Calculations on an O atom (in CO; bonded to C) of reacted CoCp(CO)2 (split into C6H5CoO (on Ir) and CO (on Ir)) on Ir(111) with one fcc-bound O atom per four top-layer Ir atoms (2×2 periodicity) (coverage 0.98 per nm²) with r2SCAN+rVV10 (remark: other products may be lower) yield a bond length O-C of 1.15 Å and a height above the adsorbate-free surface's top heavy atom of 1.9 Å.
With r2SCAN+rVV10, we obtain for a free-standing (001) slab of tetragonal (P42/nmc) HfO$_{2}$ with 6 cation layers (indexed on a 3.6 × 3.6 × 5.2 Å cell, in-plane lattice relaxed, with areas as cut, bare) (remark: not checked against measurements; the film left that phase as it relaxed, and what it became depends on the search) an excess energy per surface area (mean of both faces, relative to the crystal) of 1.216 J/m², an energy relative to the bulk monoclinic (P21/c) phase of 449.3 meV per cation and a magnitude of the difference between its faces' vacuum levels of 0.00 eV.
Calculations on the gas-phase reaction between SiH$_{2}$I$_{2}$ and SiH$_{2}$ yielding the insertion product SiH$_{3}$SiHI$_{2}$ with PW6B95-D3(BJ)//ωB97X-D3(BJ) yield a reaction enthalpy at 298 K of -242.7 kJ/mol.
Calculations on C on N's site in ScAl7N8 (space group Cm) (an ordered alloy, on the 4b site with 3 Al + 1 Sc neighbours at a mean 1.91 Å) with r2SCAN with HSE06 band edges (remark: this method missed its lab check on levels) yield a zero phonon line (electron capture at charge 0) of 2.75 eV, a relaxation energy (electron capture at charge 0) of 0.71 eV, a mean phonon energy (electron capture at charge 0) of 68 meV, a lower bound on the Huang Rhys factor (electron capture at charge 0) of 10.4, a classical barrier to nonradiative capture (electron capture at charge 0) of 1.46 eV and an emission width at 300 K (electron capture at charge 0) of 0.56 eV.
Calculations on the self-trapped-hole peroxide state (q = +2) in a-In-Ga-Zn-O with In:Ga:Zn = 4:1:1 (mean over sites at the top of the valence band, Fermi level at the conduction band minimum, against the perfect film) with HSE06 hybrid DFT (remark: a learned potential made the glass; not checked against measurements, and a related check on crystals missed) yield a formation energy (charge +2) of 2.49 eV.
Calculations on the gas-phase dissociative electron attachment e⁻ + ZnEt2(SMe2) → ZnEt(SMe2)⁻ (as loosely held pieces) + C2H5 with r2SCAN-D4//ωB97X-D3(BJ) (remark: not checked against measurements) yield a thermochemical threshold energy at 0 K of 1.93 eV.
Calculations on the gas-phase oxidative-addition pathway from Ru(CO)$_{4}$ + Si$_{2}$H$_{6}$ to Ru(SiH$_{3}$)$_{2}$(CO)$_{4}$ with transition-state theory with Eckart tunneling on PW6B95-D3(BJ)//ωB97X-D3(BJ) (remark: the same calculation in ωB97M-V missed its lab check on rates; overstated, as the saddle lies below the reactants; may be far slower at low pressure) yield a log10 of the rate constant in cm³ molecule⁻¹ s⁻¹ (100 °C, high-pressure limit) of -13.2, a log10 of the rate constant in cm³ molecule⁻¹ s⁻¹ (200 °C, high-pressure limit) of -13.6, a log10 of the rate constant in cm³ molecule⁻¹ s⁻¹ (300 °C, high-pressure limit) of -13.8 and a log10 of the rate constant in cm³ molecule⁻¹ s⁻¹ (400 °C, high-pressure limit) of -14.0.
With PBE0-D3(BJ)//ωB97X-D3(BJ), we obtain for the gas-phase DI channel e⁻ + InF$_{2}$I → 2e⁻ + InF$_{2}$⁺ + I (remark: not checked against measurements) a thermochemical threshold energy at 0 K of 11.61 eV.
Calculations on solid As4O6 (SMILES O1[As]2O[As]3O[As]1O[As](O2)O3) (molecular crystal, space group Fd-3m, 2 formula units per primitive cell) with rev-vdW-DF2 (remark: this method missed its lab check on differences between like compounds; melting and decomposition are ignored; this functional's sublimation energies depend on the pseudopotentials) yield a log10 of the vapor pressure in Pa (25 °C) of -6.3, a log10 of the vapor pressure in Pa (175 °C) of 0.7, a log10 of the vapor pressure in Pa (225 °C) of 2.1, a log10 of the vapor pressure in Pa (275 °C) of 3.3 and a sublimation temperature at a vapor pressure of 1 Torr of 498 K.
Calculations on a C atom (in a molecule with no bond to the surface; bonded to H and 2 C; one of 5 alike) of intact adsorbed aniline on (101)-oriented α-cristobalite SiO$_{2}$ with surface concentrations of 2.4 × 10¹⁴ OSi(CH3)3/cm² and 2.4 × 10¹⁴ OH/cm² (coverage 0.61 per nm²) with r2SCAN+rVV10 (remark: one of several forms of this termination) yield a bond length C-H of 1.08 Å, a shortest bond length C-C of 1.39 Å, a longest bond length C-C of 1.40 Å and a height above the adsorbate-free surface's top heavy atom of 0.6 Å.
Calculations on the gas-phase dissociation BCl2(OPh)⁻ → BCl2⁻ + OPh with ωB97M-V//ωB97X-D3(BJ) (remark: not checked against measurements) yield a dissociation energy at 0 K of 3.58 eV.
With rev-vdW-DF2//r2SCAN+rVV10, we obtain for H2O adsorbed on diamond(111), with one H on each top C atom (coverage 1.14 per nm², intact) (remark: not checked against measurements) an adsorption energy (negative if bound) of -0.10 eV.
With r2SCAN+rVV10, we obtain for polar orthorhombic (Pca21) ZrO2 with Y on 6.25% of the cation sites, Ti on 3.12% of the cation sites and compensating vacancies on 1.56% of the O sites (stress-free, one quasi-random Zr29Y2TiO63 cell, lowest unconstrained path found for polarization reversal in 32 formula units) (remark: not checked against measurements) a switching barrier of 16.4 meV per formula unit.
Calculations on MoO2Cl2 adsorbed on a full inhibitor layer of butanal (bound by butanal → C4H7O* + ½ H2; 4.0 per nm²), less one molecule per cell, on bare W(110) (1.48 nm² cell) with transition-state theory on rev-vdW-DF2//r2SCAN+rVV10 (remark: not checked against measurements; with estimated vibrations) yield a Arrhenius activation energy of molecular desorption (400 °C) of 3.54 eV, a log10 of the rate constant of molecular desorption in s⁻¹ (250 °C) of -16.1, a log10 of the rate constant of molecular desorption in s⁻¹ (400 °C) of -8.5 and a log10 of the rate constant of molecular desorption in s⁻¹ (550 °C) of -3.7.
With DD-r2SCAN, we obtain for Fe substituting for Ga in β-gallium sesquioxide (space group C2/m) (in its lowest form at each charge) (remark: the supercell may bias an open shell's anisotropy; not checked against measurements) a slope of the formation energy with tensile biaxial strain in the (001) plane (charge -1, Fermi level at the valence band top) of -109 meV/% and a slope of the formation energy with tensile strain under uniaxial stress along [100] (charge -1, Fermi level at the valence band top) of -15 meV/%.
Calculations on an inhibitor layer of 1,2,4-triazole (bound by triazole → C2H3N3*) on clean Ru(0001) (1.57 nm² cell) with RPBE//r2SCAN+rVV10 (remark: r2SCAN+rVV10 missed its lab check on layers' densities and losses) yield a reaction energy per added molecule (from 0 to 0.6 per nm²) of -1.77 eV, a reaction energy per added molecule (from 0.6 to 1.3 per nm²) of -1.52 eV, a reaction energy per added molecule (from 1.3 to 1.9 per nm²) of -1.28 eV, a reaction energy per added molecule (from 1.9 to 2.5 per nm²) of -1.25 eV, a reaction energy per added molecule (from 2.5 to 3.2 per nm²) of -1.32 eV and a reaction energy per added molecule (from 3.2 to 3.8 per nm²) of -0.84 eV.
Calculations on gaseous SnCl3Br⁻ (doublet, anion of: bromotrichlorotin) with ωB97X-D3(BJ) yield a shortest Sn-Cl distance (center to ligand) of 2.385 Å, a longest Sn-Cl distance (center to ligand) of 2.479 Å, a Sn-Br distance of 2.669 Å, a smallest Br-Sn-Cl angle of 101 degrees, a largest Br-Sn-Cl angle of 147 degrees and a Cl-Sn-Cl angle of 100 degrees.
With HSE06 hybrid DFT, we obtain for a Ta interstitial defect in zincblende boron monophosphide (space group F-43m) (remark: a lower state may be missing; this method missed its lab check on levels) a zero phonon line (hole capture at charge 0) of 1.17 eV, a relaxation energy (hole capture at charge 0) of 0.08 eV, an emission peak if radiative (hole capture at charge 0) of 1.08 eV and an emission width at 300 K (hole capture at charge 0) of 0.16 eV.
Calculations on the reaction H* + H* → H2(g) (recombinative desorption) at neighbouring atoms of two dimers in one row (Si-H and Si-H) on H-covered Si0.75Ge0.25(001)-2×1, strained to the lattice of Si (−1.0%) (2.36 nm² cell) with rev-vdW-DF2//r2SCAN+rVV10 (remark: r2SCAN+rVV10 missed its lab check on barriers; one random arrangement of the alloy) yield an activation barrier of 2.10 eV, a reverse barrier (from the adsorbed products) of -0.09 eV and an overall barrier (largest rise from any state to a later one, desorption included) of 2.27 eV.
Calculations on AlCl3 adsorption on fluorinated bixbyite In2O3(111), bridging F coverage 3.4 nm⁻² (molecular adsorbate, areal density 0.56 nm⁻²) with rev-vdW-DF2//r2SCAN+rVV10 (remark: not checked against measurements; counts from the monomer, though the vapour can be largely dimers; a bond of the surface opens) yield an adsorption energy (negative if bound) of -2.40 eV.
Calculations on a 5-layer stack of WSe2 in AbA BcB CbC AcA CaC stacking (sites lettered from the bottom, anions in capitals) with DFT-LDA (remark: not checked against measurements) yield a mean electrostatic potential at layer 2's atoms minus layer 1's (from the bottom) of -50.7 mV, a mean electrostatic potential at layer 3's atoms minus layer 2's (from the bottom) of -0.2 mV, a mean electrostatic potential at layer 4's atoms minus layer 3's (from the bottom) of 63.0 mV and a mean electrostatic potential at layer 5's atoms minus layer 4's (from the bottom) of -12.1 mV.
Calculations on the reaction Al(C2H5)2(EtCp)* → Al(C2H5)(EtCp)* + C2H5* on Al/Ni-terminated NiAl(110) with RPBE//rev-vdW-DF2 (remark: this method puts whole depositions too far uphill; a bond is so stretched that an adsorbate may be little more than its pieces) yield a reaction energy (each species adsorbed separately) of -0.23 eV.
Calculations on the reaction Si-H + H2O → Si-OH + H2 of one molecule with one Si-H bond in hydrogenated amorphous silicon nitride (SiN:H) with 20% H (modelled as Si44N62H26) (at one 1.48 Å bond picked for a low product, with the attacked Si bonded to 1 H and 3 N, and the leaving H to 1 Si) with r2SCAN+rVV10 (remark: this method missed its lab check on reaction energies; the glass is a bond-switching model) yield a reaction energy (from the free gas and the empty glass, with the by-product removed to the gas, negative if favourable) of -1.46 eV.
With r2SCAN+rVV10, we obtain for the reaction GeH4(g) + Cl* → H* + GeH3Cl(g) (exchange with a surface group; the two bonds swap partners) at a surface Si atom on chlorine-covered silicon (110) surface (1.25 nm² cell) (remark: not checked against measurements; includes the strain of a crowded layer) an activation barrier (from the adsorbed state) of 2.41 eV, a transition-state energy (relative to the separated reactants) of 2.24 eV, a reverse barrier (from the adsorbed products) of 2.70 eV and an overall barrier (largest rise from any state to a later one, desorption included) of 2.41 eV.